Computed values

crystal  symmetry  system  theory  formation energy [eV/atom]
Hf2ZrTiSe8  P2  sheet, 1 layer  r2SCAN+D3(BJ)  -1.40
Sc5AuCu4  P4/mmm  -  r2SCAN  -0.40